{"formula": "α-Al2O3", "case": "Si–Y defect pair (Si_Al–Y_Al), charge 0, spin 1/2, about C3 symmetry, nucleus: O with 2 Al at 1.77 to 1.79 Å and 1 Y at 2.17 Å, 2.35 Å from the atom with the most spin, mean of 3 alike", "xc": "HSE", "remark": "this charge is never the stable one", "¹⁷O HFC principal value A_ii (lowest in magnitude) [MHz]": -66.9, "principal component of A(¹⁷O) with the second-largest magnitude [MHz]": -67.3, "principal component of A(¹⁷O) with the largest absolute value [MHz]": -114, "A_iso^core(¹⁷O) [MHz]": 11.8}
{"formula": "HfO2", "sg": "Pca2_1", "case": "F–Sr defect pair (F_O–Sr_Hf), charge 0, spin 1/2, on the O site with 3 Hf at a mean 2.10 Å, about C1 symmetry, nucleus: O with 1 O at 2.07 Å, 2 Hf at 2.08 Å and 1 Sr at 2.33 Å, with the most spin", "xc": "HSE", "remark": "this charge is never the stable one; the electron may be partly the host's own", "¹⁷O HFC principal value A_ii (lowest in magnitude) [MHz]": 40.1, "principal component of A(¹⁷O) with the second-largest magnitude [MHz]": 41.1, "principal component of A(¹⁷O) with the largest absolute value [MHz]": -249, "A_iso^core(¹⁷O) [MHz]": 82.7}
{"formula": "monoclinic ZrO2", "case": "Ge–O defect pair (Ge_Zr–O_i), charge +1, spin 1/2, about C1 symmetry, nucleus: O with 4 Zr at 2.14 to 2.28 Å, 2.79 Å from the atom with the most spin", "xc": "HSE", "¹⁷O HFC principal value A_ii (lowest in magnitude) [MHz]": -1.47, "principal component of A(¹⁷O) with the second-largest magnitude [MHz]": -1.54, "principal component of A(¹⁷O) with the largest absolute value [MHz]": -10.1, "A_iso^core(¹⁷O) [MHz]": 2.17}